Calculated properties

[MACE-MPA-0 (machine-learned potential)] trigonal RuNiBi2 (P-3m1): frequency of the lowest Γ-point optical mode (negative values denote imaginary frequencies) = 90.03 cm⁻¹
[PET-OMat-S (machine-learned potential)] monoclinic ordered In0.8Al0.2As0.6Sb0.4 (Cm): frequency of the lowest Γ-point optical mode (negative values denote imaginary frequencies) = 37.33 cm⁻¹
[PET-OMAD-S (machine-learned potential)] monoclinic PtPdGeSi (Pm): frequency of the lowest Γ-point optical mode (negative values denote imaginary frequencies) = 58.60 cm⁻¹
[PBE+D3(BJ)+SOC] rock-salt cesium iodide, -3% biaxial strain in the (001) plane: frequency of the lowest Γ-point optical mode (negative values denote imaginary frequencies) = 57.76 cm⁻¹
[DFT (PBEsol)] orthorhombic ordered Sn0.5Si0.5O2 (Cmmm), -0.75% biaxial strain in the (001) plane: frequency of the lowest Γ-point optical mode (negative values denote imaginary frequencies) = 130.2 cm⁻¹, ⟨ε_∞⟩ = 4.050
[PET-OMAD-S (machine-learned potential)] tetragonal KZn4As3 (P4/mmm): frequency of the lowest Γ-point optical mode (negative values denote imaginary frequencies) = 35.73 cm⁻¹
[rigid-ion Morse (force field)] orthorhombic ordered Sr0.5Ca0.5ZrO3 (Cmmm): frequency of the lowest Γ-point optical mode (negative values denote imaginary frequencies) = -45.47 cm⁻¹
[PBE+D3(BJ)] trigonal selenium (P3221), +2% biaxial strain in the (0001) plane: frequency of the lowest Γ-point optical mode (negative values denote imaginary frequencies) = 120.6 cm⁻¹
[DFT (PBE)] orthorhombic K5CsS6 (Amm2): frequency of the lowest Γ-point optical mode (negative values denote imaginary frequencies) = 55.81 cm⁻¹
[MACE-MPA-0 (machine-learned potential)] Cd2SSe (R3m): frequency of the lowest Γ-point optical mode (negative values denote imaginary frequencies) = 35.73 cm⁻¹
[MACE-MPA-0 (machine-learned potential)] rhombohedral ScInAl2O6 (R3), +2% biaxial strain in the (11-20) plane: frequency of the lowest Γ-point optical mode (negative values denote imaginary frequencies) = 163.8 cm⁻¹
[PBE+D3(BJ)] orthorhombic B2NP (Cmm2), at 6 GPa: frequency of the lowest Γ-point optical mode (negative values denote imaginary frequencies) = -64.73 cm⁻¹